Computed values

Crystal & Symmetry & Case & Theory & Remark & Result \\
\hline
Si(100)-(2×1):Cl with one Cl on each dimer atom & - & etch step (*Si)2(*SiCl)GeCl + Cl2(g) → (*Si)(*SiCl)GeCl2 + *SiCl (Cl2 breaking the Ge-Si back bond; Ge in place of the reacting Si atom), 1.18 nm² cell & r2SCAN+rVV10 & not checked against measurements & energy of adsorption before the reaction step (negative if bound) -0.20 eV; reaction energy from the separated reactants to the product -1.35 eV \\
gaseous IrF2(NH2) & - & name: amidodifluoroiridium & ωB97X-D3(BJ) & - & ZPE 0.843 eV; lowest harmonic wavenumber ν̃_min 169 cm^-1; maximum harmonic wavenumber ν̃_max 3629 cm^-1 \\
a shorted capacitor of polar (Pca21) Hf0.5Zr0.5O2 (001) between C-ended TaC(111) electrodes & - & 8 cation planes thick, ordered alloy, rock-salt TaC strained to fit the film, single domain, polarization counted from cubic fluorite & r2SCAN+rVV10 & not checked against measurements; an electrode reconstructed; an interface reacted & out-of-plane zero-field polarization of the structure at the film center, relative to cubic fluorite 60.4 μC cm⁻²; electric displacement at the centre of the film 60.9 μC cm⁻²; out-of-plane strain at the film center relative to bulk with the same in-plane lattice parameters -0.6 % \\
atomic Al adsorbed on Al-terminated θ-CuAl2(001) precovered with 10.9 O per nm² & - & 1.46 nm² cell & rev-vdW-DF2 & the surface itself rearranges; the layer has a lower arrangement that the search missed; may include a further rebuilding of the surface & Bader net charge Q$_{ads}$ 2.36 e; adsorption-induced work function change -0.09 eV; upper end of the adsorbate's harmonic vibrational spectrum 559 cm^-1 \\
cleavage of the GaH–Br bond in gas-phase GaHBr & - & - & B2GP-PLYP-D3(BJ)//ωB97X-D3(BJ) & not checked against measurements & energy required to break the bond at T = 0 K 2.40 eV \\
4H-carborundum & - & N-O pair (N$_\text{C}$–O$_\text{i}$), in its lowest form at each charge & hybrid DFT (HSE06) & not checked against measurements & relaxation volume in charge state -1 with the Fermi level at the valence band maximum 7.1 Å³; relaxation volume ΔV$_{rel}$ of the -1 charge state, Fermi energy at the conduction band edge 6.7 Å³; strain derivative of the defect formation energy, dE_f/dε, for biaxial tension in the (001) plane, q = -1, E$_F$ at the VBM -166 meV/%; strain sensitivity of the defect formation energy under [100] uniaxial tensile stress, signed minimum over orientations (q = -1, Fermi level at VBM) -69 meV/%; maximum strain derivative of the defect formation energy over orientations, uniaxial tension along [100], charge state -1, Fermi level at the VBM -64 meV/% \\
Cu$_2$O(100) with 5.6 bridging OH per 100 Å² (model for the native oxide on copper) & - & reaction O-H* + Hf(NO3)4 → O-Hf(NO3)3* + HNO3, 1.43 nm² cell & HSE06-D3(BJ)//r2SCAN+rVV10 & not checked against measurements & adsorbed-product state energy with respect to the isolated reactants -1.17 eV; reaction energy including product desorption, relative to the separated reactants -0.81 eV; energy cost of desorbing the volatile by-product 0.36 eV \\
ZnInGaO4 & R3m & Er on Zn's site, ordered model, charge +1, no free-carrier scattering, 1e20 defects/cm³, averaged over directions & PBEsol (partly with r2SCAN force constants) + T-matrix and Boltzmann transport & the same calculation in r2SCAN missed its lab check on dopants that give free carriers; the defect's scattering is probably a little low; the real, disordered material conducts heat much less well & κ$_L$ (300 K, defect IFC perturbation only) 20.8 W/mK \\